Calculated properties

At the r2SCAN level, interstitial Na in HfZrO4 (P21) (an ordered alloy) shows a d_NN(Na–O) at q = 0 of 2.00 Å.